crystal, space group, functional, result
NaAsS2, P21/c, r2SCAN, bulk modulus 19 GPa
triclinic CrO24P6V5, "P1, no. 1", r²SCAN+U, electron DOS effective mass 15 m_0; effective density of states in the conduction band at 300 K 1.5e+21 per cm³; energy offset of the next same-spin conduction band 1.14 eV; energy of the opposite-spin conduction band minimum above the CBM 0.08 eV; hole effective mass mp* 34 m_0; hole DOS effective mass 12 m_0
tetragonal As2Ni7Zn, "I4/mmm, no. 139", r2SCAN, worst-axis ρ0λ 15.2 ×10⁻¹⁶ Ω m²
tetragonal AlNi2Zr5, "I4/mmm, no. 139", r2SCAN, elastic stiffness constant C11 160 GPa; elastic stiffness constant C12 81.1 GPa; elastic stiffness constant C13 91.5 GPa; elastic stiffness constant C33 166 GPa; elastic stiffness constant C44 47.7 GPa; elastic stiffness constant C66 54.8 GPa